First-principles data

PbSnCdSe3 (I4mm) by HSE06 hybrid DFT → formation energy -0.52 eV/atom